Calculated properties

Formula & Symmetry & System & Functional & Remark & Result \\
\hline
CdI2-type ZrTe$_{2}$ & - & - & OFR2 & - & density of states within about 0.4 eV of the Fermi level 0.272 states/eV per atom \\
W2Al & - & (11-20) film, about 13 Å thick ({110} on the underlying cubic axes) & HSE06 & - & work function 5.0 eV \\
Tl$_{3}$CoCl$_{5}$ & No. 140 & neutral Tl vacancy defect (Vac$_{Tl}$) (10-fold site), 36-atom cell & HSE06 & doubtful: the cell's symmetry or starting geometry may have kept it from a lower structure & theoretical widest gap near the Fermi level 3.326 eV; largest spin moment on one atom 2.645 μB; theoretical gap between filled and empty levels 0.000 eV \\
WMo$_{3}$S$_{4}$Te$_{4}$ & No. 8 & neutral Te vacancy defect (Vac$_{Te}$) (site 1 of 4), 24-atom cell & HSE06 & doubtful: the run may have ended in a false, metastable or unconverged electronic or spin state & theoretical gap between filled and empty levels 0.000 eV; net spin moment of the cell 0.500 μB; largest spin moment on one atom 0.592 μB \\
Y$_{5}$Ge$_{3}$ & No. 193 & Sc-on-Ge substitution (Sc$_{Ge}$), 8.33% Sc & optB88-vdW & - & density of states within about 0.4 eV of the Fermi level 0.810 states/eV per atom \\
La$_{4}$Ti$_{3}$O$_{12}$ & No. 148 & Bi-on-Ti substitution (Bi$_{Ti}$) (site 2 of 2), 1 in 6 & LDA & - & net spin moment of the cell 1 μB; largest spin moment on one atom 0.181 μB \\
LiVSe$_{2}$ & No. 160 & Fe-on-vanadium substitution (Fe$_{V}$), 1 in 7 & PBEsol & - & net spin moment of the cell 3 μB; largest spin moment on one atom 3.032 μB \\
Ni$_{12}$CrGe$_{5}$ & No. 12 & close pair & HSE06 & doubtful: it includes the strain energy of another functional's geometry & interaction energy of the pair (negative for attraction) 0.507 eV \\
Y$_{3}$SnTe$_{2}$ & No. 15 & I-on-Te substitution (I$_{Te}$) (site 2 of 2), 1 in 12 & r²SCAN & - & lattice constant a 7.634 Å; lattice constant b 13.14 Å; lattice constant c 7.598 Å; mean distance from the doped site to its 6 nearest neighbours 3.251 Å; change in volume per atom 0.232 % \\
Pt$_{5}$AlSi & No. 123 & Cd-on-Al substitution (Cd$_{Al}$), 1 in 4 & r²SCAN & doubtful & substitution energy 2.0 eV \\
In2Al3As4Sb & Imm2 & - & PET-OMat-S+D3(BJ) (machine-learned potential) & - & shear modulus (Hill average) 30.65 GPa; Young's modulus (Hill average) 78.71 GPa; highest zone-centre vibration of the computed cell 356.9 cm⁻¹; Poisson's ratio (Hill average) 0.284; Vickers hardness (empirical estimate) 4.628 GPa; longitudinal speed of sound in a polycrystal 4.677 km/s \\
Pd6Ag2B & Fm-3m & (111) surface, 13.9 Å film & r²SCAN & - & work function 4.8 eV \\